First-principles data

| Crystal | System | Method | Remark | d(N–H) [Å] | d(N–Ga) [Å] | Shortest HB length rHB (H to acceptor, accepted from N–H) [Å] | Donated H-bond length (H···N) [Å] | Height along the surface normal, measured from the adsorbate-free slab's topmost heavy atom [Å] |
|---|---|---|---|---|---|---|---|---|
| (0001)-oriented β-Si3N4 with surface concentrations of 6.0 × 10¹⁴ NH2/cm² and 6.0 × 10¹⁴ NH/cm² | N atom (in C2H7GaN; bonded to 2 H and Ga; accepting 2 H bonds from N, donating an H bond to N) of the adsorbed product of the step N-GaEt2* + NH3 → N-GaEt(NH2)* + C2H6 (earlier: GaEt3 binds at N-H and loses Et as C2H6), surface coverage 0.67 nm⁻² | r²SCAN+rVV10 | the product may have lower forms | 1.02 | 1.88 | 1.98 | 1.96 | 0.8 |